Simulation summary

When CuSbSe [No. 198] is calculated with r2SCAN, the unit-cell edge length a is 6.304 Å.
We ran r2SCAN on Si$_4$C [No. 5] and found that its unit-cell edge length a is 11.00 Å, its unit-cell parameter b is 5.002 Å and its unit cell dimension c is 7.832 Å.
We ran r2SCAN on Si incorporated on the Ge sublattice (5-fold site) in NiCuLaGe$_2$ [No. 67] (1 in 12) and found that its unit-cell edge length a is 5.956 Å, its unit-cell parameter b is 5.969 Å, its unit cell dimension c is 9.813 Å, its ⟨d$_{NN}$⟩ (dopant site, 5-fold coordination) is 2.408 Å and its volume change per atom is -0.439 %.
We ran HSE06 on Pd substituting for Cu in CuPN2 [I-42d] (1 in 16) and found that its unit-cell edge length a is 4.508 Å, its unit cell dimension c is 7.619 Å, its ⟨d$_{NN}$⟩ (dopant site, 4-fold coordination) is 2.198 Å and its volume change per atom is 0.762 %.